DFT results

We ran DFT (PBEsol) on rhombohedral ordered In0.5Al0.5O (R-3m, no. 166) and found that its formation enthalpy is -2.07 eV/atom.

We ran r²SCAN+rVV10 on SnAl2HfO6 (P4/mmm) and found that its formation enthalpy is -2.73 eV/atom.

We ran PBE+D3(BJ) on monoclinic GeSSe (C2/m, no. 12) and found that its formation enthalpy is -0.26 eV/atom.

We ran PET-OMat-S (machine-learned potential) on orthorhombic PtNiSi2 (Pmc21, no. 26) and found that its formation enthalpy is -0.57 eV/atom.